{"formula": "Ruddlesden-Popper Sr3Mo2O7", "sg": "I4/mmm", "xc": "r2SCAN meta-GGA", "ratio of the two largest principal plasma energies (smaller/larger)": 0.19, "flat-surface solar absorptance [%]": 59, "visible light transmittance of a film 10 nm thick [%]": 80, "−ε′/ε″ (633 nm)": 0.79, "633 nm reflectivity [%]": 57, "mean interband contribution to Im ε between 800 and 2500 nm": 3.5}